[v2-sregTM] Pt5Ti, (100)-cut slab, thickness: approx. 10 Å: density of states within about 0.2 eV of the Fermi level = 0.770 states/eV per atom
[r²SCAN] RhAg2F8 (C2/m), (100) surface, 9.6 Å film (remark: doubtful): work function = 7.4 eV
[GGA-PBEsol] Ta3Mo8 (C2/m), (001) surface, 11.9 Å film: surface energy = 3.6 J/m²
[r²SCAN] rhombohedral LaRb3Cl6 (No. 148), Se_Cl defect, 1 out of 18: net spin moment of the cell = 1 μB, largest spin moment on one atom = 0.742 μB
[optPBE-vdW] Y4Ag2InGa (R-3m), neutral Ga-on-Y antisite (14-fold site), 32-atom cell: density of states within about 0.4 eV of the Fermi level = 0.727 states/eV per atom
[optB86b-vdW] hexagonal KAs4O6Br (No. 191), Sn_As defect, 1 out of 12 (remark: doubtful: it includes the strain energy of another functional's geometry): substitution energy = 0.5 eV
[WC] hexagonal SrHOBr (11-20) surface (No. 186), slab thickness = 6.2 Å: ionization potential = 5.5 eV
[SCAN] monoclinic TaGaO4 (110) surface (No. 12), slab thickness = 3.6 Å: electron affinity = 3.5 eV
[HSE06] orthorhombic AlY3C3 (No. 51), O_C defect (next to 1 Al), 1 out of 12: substitution energy = -4.3 eV
[HSE06] orthorhombic MgBaS2 (100) surface (No. 62), slab thickness = 7.1 Å: ionization potential = 5.7 eV
[WC] Al4PAs3 (P3m1): hole mass (harmonic mean over directions) = 0.311 m_e
[PET-OMat-S (machine-learned potential)] cubic ReRb2Br6 (No. 225) (remark: not the ground state): volume = 35 Å³ per atom
[r²SCAN] TaCo2Al5 (I4/mmm), (100) surface, 7.8 Å film: surface energy = 2.3 J/m²
[DD-r2SCANH] monoclinic Al2O3 (No. 6): calculated widest gap near the Fermi level = 8.638 eV, calculated gap between filled and empty levels = 8.638 eV [experiment: Al2O3 (hR10, R-3c): band gap 8.7 eV (ceramic, >99% purity)]
[r²SCAN] trigonal Mo4Ta5 (No. 164), substitutional vanadium impurity at the Ta site (site 3 of 3), 1 out of 20: lattice constant a = 4.554 Å, lattice constant c = 8.356 Å, mean distance from the doped site to its 14 nearest neighbours = 2.956 Å, change in volume per atom = -0.688 %
[GGA-PBEsol] orthorhombic Sr2OTe (No. 63): energy of formation = -2.2 eV per atom
[r²SCAN] andalusite (Al2SiO5), Ga_Si defect, 1 out of 4: calculated widest gap near the Fermi level = 4.518 eV, calculated gap between filled and empty levels = 0.821 eV [experiment: undoped Al2SiO5 (andalusite, Pnnm): band gap 9.2 eV (300 K, normal-incidence specular reflectance)]
[vdW-DF-C09] monoclinic CuAl (No. 11): energy of formation = -0.1 eV per atom [experiment: CuAl (η2, C2/m): formation enthalpy -39.9 kJ/mol]
[GGA-PBEsol] RhPt2Bi4, (001) film, about 12 Å thick (on the ordered crystal's own axes), with As for the outermost Bi: mean distance to the nearest neighbour = 2.572 Å, height between the outermost atoms = 10.55 Å, distance from a replaced site to the nearest atom of the rest of the film = 2.392 Å
[RS-DDH] orthorhombic AgCaAsO4 (No. 63), V_O^{×} defect (site 2 of 2), simulation box of 28 atoms: calculated widest gap near the Fermi level = 4.365 eV, calculated gap between filled and empty levels = 4.365 eV
[r²SCAN] InAlGa3Sb5 (Cm): energy of formation = -0.2 eV per atom
[r2SCAN+D3(BJ)] Sn3S5Se (Cm) (remark: doubtful): hole mass (harmonic mean over directions) = 0.626 m_e
[r2SCAN+rVV10] beta-Y2Si2O7 (C2/m), Rh substituting for Si, 1 in 6: substitution energy = 9.6 eV
[mBEEF] cubic InNi4Zr (No. 216), Cd_In defect, 1 out of 4: density of states within about 0.4 eV of the Fermi level = 0.773 states/eV per atom